Calculated properties

MgAu2SiSSe3 [Cm, #8]
functional: SCAN+rVV10
formation energy: -0.47 eV/atom

ScHf5 [P-62m, #189]
functional: r2SCAN meta-GGA
lattice constant a: 5.567 Å
lattice constant c: 5.038 Å
density: 11.51 g/cm³
mean distance to the nearest neighbour: 3.124 Å

L11 PtPd
functional: r²SCAN+rVV10
volume: 14.9 Å³/atom

SrRuSi3 [I4mm, #107]
functional: DFT (PBEsol)
density of states within about 0.2 eV of the Fermi level: 0.450 states/eV per atom
shear modulus (Hill average): 40.69 GPa
Young's modulus (Hill average): 108.4 GPa
elastic constant C11: 128.3 GPa
elastic constant C12: 91.63 GPa
elastic constant C13: 89.35 GPa

CsPbBr3 [Cmcm, #63], biaxially strained by +3.6% in the (010) plane
functional: DFT (PBEsol)
remark: without LO-TO splitting
highest zone-center phonon frequency: 132 cm-1

V2MoTe6 [C2/m, #12], -1.5% [010] uniaxial strain
functional: HSE06+D3(BJ)
calculated band gap: 0.00 eV

ordered Ga0.5Al0.5Sb [Pmn2_1, #31]
functional: DFT-LDA
hole mass (harmonic mean over directions): 0.137 m_e
shear modulus (Hill average): 32.81 GPa
Young's modulus (Hill average): 82.40 GPa
Poisson's ratio (Hill average): 0.256
Vickers hardness (empirical estimate): 4.954 GPa
experiment: Ga0.5Al0.5Sb (alloy, F-43m): Knoop hardness 3.29 GPa (polycrystal)

Ta2NbAu6 [R-3m]
functional: HSE06 hybrid DFT
calculated band gap: 0.00 eV

Cd2Zn3SSe4 [R3m, #160], biaxially strained by -4.5% in the (11-20) plane
functional: DFT-LDA
calculated smallest direct gap: 0.552 eV

K3HF2 [Immm, #71]
functional: HSE06 hybrid DFT
mean electron effective mass: 0.99 m_e

SrCaCu2Ga2 [P-3m1, #164]
functional: DFT (PBEsol)
remark: without LO-TO splitting
highest zone-center phonon frequency: 209 cm-1

ordered W0.25Mo0.75S2 [P-6m2, #187], under +3.38% shear between [1-100] and [0001]
functional: r²SCAN+D3(BJ)
lowest optical phonon at the zone centre (negative if imaginary): 14.01 cm⁻¹